Calculated properties

compound & space group & theory & enthalpy of mixing ΔH$_{mix}$ from the Cmme end members AuBiOS and AuBiOSe [meV atom⁻¹] \\
\hline
Au4Bi4O4SeS3 & Imm2 & PBEsol & 2.040 \\